(100)-oriented TlInF3 surface (I4/mmm), film thickness 8.6 Å by HSEsol => theoretical band gap 3.50 eV
Al2GeTe (I-42d) by hybrid DFT (HSE06) => theoretical band gap 1.64 eV
SiBi4Te7 (P-3m1) by rVV10 => bulk modulus 35 GPa
CsRb2Cr3Se6 (Cm) by PBEsol+U => hole mass (harmonic mean over directions) 0.980 m_e, largest spin moment on one atom 3.329 μB
RuCoNiAl3 (P4mm), Pb(Al) defect (next to 6 Al, 4 Co and 4 Ni), 1 out of 12 by DFT (r2SCAN) => density of states within about 0.4 eV of the Fermi level 0.391 states/eV per atom, spin polarisation near the Fermi level 4.65 %, net spin moment of the cell 1.931 μB, largest spin moment on one atom 0.691 μB
La2AsSe (I4_1/amd), Sb(As) defect, 1 out of 8 by r²SCAN+SOC => density of states within about 0.4 eV of the Fermi level 0.421 states/eV per atom
TiPt5 (Cmmm) by DFT (r2SCAN) => density of states within about 0.2 eV of the Fermi level 0.780 states/eV per atom
NbPd2Al (P4/mmm), Nb(Al)⁰ defect, 32-atom supercell, elemental reference states by DFT-PBEsol => formation energy 2.59 eV
B1 ScS, Pd(Sc) defect, 1 out of 16 by MS-B86bl (remark: doubtful: it includes the strain energy of another functional's geometry) => substitution energy 1.79 eV
CrRhPt14 (P4/mmm), neutral Pt vacancy (site 1 of 5), 32-atom cell by DFT-PBEsol => mean outward shift of the defect site's first shell of neighbours -0.057 Å, largest shift of a host atom 0.062 Å
Ta2NiPd3Au2 (C222) by SevenNet-0 (machine-learned potential) => shear modulus (Hill average) 46.73 GPa, Young's modulus (Hill average) 130.5 GPa, highest zone-centre vibration of the computed cell 188.3 cm⁻¹, energy of mixing from TaPd2Au and TaNi2Au in the I4/mmm structure 13.98 meV/atom, Poisson's ratio (Hill average) 0.396, longitudinal speed of sound in a polycrystal 4.274 km/s
Ag4In (R-3m), (0001) surface, 11.7 Å film by DFT (LDA) => work function 4.90 eV